{"compound": "Ti4CrSi3", "space_group": "I4/mcm", "system": "(100) slab, Ti-terminated, with Si beneath", "method": "r2SCAN meta-GGA", "vacuum work function [eV]": 4.12}
{"compound": "La2SiO4Se", "space_group": "Pbcm", "system": "aluminum on the silicon site, under the most favorable growth conditions for the defect", "method": "r2SCAN with HSE06 band edges", "E_f(q = +1, E_F = E_VBM) [eV]": -0.05, "E_f(q = -1, E_F = E_VBM) [eV]": 0.82}
{"compound": "zinc blende CdTe", "system": "pair made of phosphorus on the tellurium site and arsenic on the tellurium site", "method": "HSE06 hybrid DFT", "remark": "a lower state of As_Te–P_Te(+1) may be missing", "spin magnetic moment in the +1 charge state [Bohr magnetons]": 1}
{"compound": "BaMo0.1W0.9O4", "space_group": "I41/a", "system": "substitutionally disordered alloy", "method": "r2SCAN meta-GGA", "V/N [Å³/atom]": 16.8}
{"compound": "CaO2", "space_group": "C2/c", "system": "chlorine on the oxygen site", "method": "r2SCAN with HSE06 band edges", "trap level E_t − E_v (+1/0) [eV]": 1.27, "donor ionization energy (+1/0) [eV]": 3.90, "acceptor ionization energy (0/−1) [eV]": 1.82, "trap depth E_c − E_t (0/−1) [eV]": 3.35}
{"compound": "Sr2Hf3O8", "space_group": "C2/m", "system": "antisite hafnium on the strontium sublattice, under the most favorable growth conditions for the defect", "method": "r2SCAN with HSE06 band edges", "remark": "further charges may be stable", "E_form (E_F at midgap) [eV]": -1.54}
{"compound": "Mo2Ga2C", "space_group": "P63/mmc", "system": "neutral gallium monovacancy, Ga-rich limit", "method": "r2SCAN meta-GGA", "formation energy of the unrelaxed defect [eV]": 2.52, "variation of the total magnetic moment [Bohr magnetons]": 0.0}
{"compound": "β-Ga2Se3", "system": "interstitial gallium", "method": "r2SCAN with HSE06 band edges", "trap level E_t − E_v (+3/+1) [eV]": 0.99, "trap depth E_c − E_t (+3/+1) [eV]": 1.12, "trap level E_t − E_v (+1/0) [eV]": 1.87, "donor ionization energy (+1/0) [eV]": 0.24, "acceptor ionization energy (0/−1) [eV]": 1.98, "trap depth E_c − E_t (0/−1) [eV]": 0.13}